First-principles data

According to HSE06 hybrid DFT, O on C's site next to interstitial H in 4H-SiC (P63mc) (4H polytype, charge 0, spin 1/2, on the quasi-cubic site of C, about C1 symmetry, nucleus: Si with 4 C at 1.88 to 1.89 Å, 2.96 Å from the atom with the most spin) (remark: this charge is never the stable one; rough, as it's sensitive to the k-mesh; the isotropic part lacks core polarization) has a principal ²⁹Si hyperfine value (smallest in size) of -17.2 MHz, a principal ²⁹Si hyperfine value (middle in size) of -18.2 MHz and a principal ²⁹Si hyperfine value (largest in size) of -23.9 MHz.

At the HSE06 hybrid DFT level, interstitial Si in diamond cubic Si (Fd-3m) (charge -1, spin 1/2, about C2v symmetry, nucleus: Si with 4 Si at 2.36 Å, 5.37 Å from the atom with the most spin, mean of 4 alike) (remark: probably depends on the cell's size; sensitive to the k-mesh; the isotropic part lacks core polarization) shows a principal ²⁹Si hyperfine value (smallest in size) of -6.52 MHz, a principal ²⁹Si hyperfine value (middle in size) of -6.74 MHz and a principal ²⁹Si hyperfine value (largest in size) of -7.22 MHz.

According to HSE06 hybrid DFT, a vacancy of O next to a vacancy of Si in Si2N2O (Cmc21) (charge -3, spin 1/2, about C1 symmetry, nucleus: Si with 3 N at 1.74 to 1.76 Å, with the most spin) (remark: the isotropic part lacks core polarization) has a principal ²⁹Si hyperfine value (smallest in size) of -1047 MHz, a principal ²⁹Si hyperfine value (middle in size) of -1049 MHz and a principal ²⁹Si hyperfine value (largest in size) of -1235 MHz.

At the HSE06 hybrid DFT level, the P_Ge–V_Si pair in zinc-blende SiGe (an ordered alloy, charge -2, spin 1/2, about Cs symmetry, nucleus: Si with 4 Ge at 2.40 to 2.44 Å, 4.44 Å from the atom with the most spin, mean of 2 alike) (remark: rough, as it's sensitive to the k-mesh; the isotropic part lacks core polarization) shows a principal ²⁹Si hyperfine value (smallest in size) of -8.98 MHz, a principal ²⁹Si hyperfine value (middle in size) of -9.03 MHz and a principal ²⁹Si hyperfine value (largest in size) of -14.1 MHz.

At the HSE06 hybrid DFT level, B on Si's site next to C on Si's site in α-quartz SiO2 (P3221) (charge 0, spin 1/2, about C1 symmetry, nucleus: Si with 4 O at 1.60 to 1.66 Å, 1.66 Å from the atom with the most spin) (remark: the isotropic part lacks core polarization) shows a principal ²⁹Si hyperfine value (smallest in size) of 38.1 MHz, a principal ²⁹Si hyperfine value (middle in size) of 39.3 MHz and a principal ²⁹Si hyperfine value (largest in size) of 41.4 MHz.

According to HSE06 hybrid DFT, the O_N–V_N pair in β-Si3N4 (P63/m) (charge -1, spin 1/2, on the N site with 3 Si at a mean 1.73 Å and the N site with 3 Si at a mean 1.74 Å, about Cs symmetry, nucleus: Si with 2 N at 1.90 to 1.91 Å and 2 Si at 2.33 Å, with the most spin) (remark: the isotropic part lacks core polarization) has a principal ²⁹Si hyperfine value (smallest in size) of -181 MHz, a principal ²⁹Si hyperfine value (middle in size) of -182 MHz and a principal ²⁹Si hyperfine value (largest in size) of -392 MHz.

At the HSE06 hybrid DFT level, a Ge_Hf center in HfSiO4 (I41/amd) (charge -1, spin 1/2, about C2v symmetry, nucleus: Si with 4 O at 1.62 to 1.63 Å, 3.7 Å from the atom with the most spin, mean of 2 alike) (remark: this charge is never the stable one; the isotropic part lacks core polarization) shows a principal ²⁹Si hyperfine value (smallest in size) of -11.5 MHz, a principal ²⁹Si hyperfine value (middle in size) of -11.6 MHz and a principal ²⁹Si hyperfine value (largest in size) of -16.2 MHz.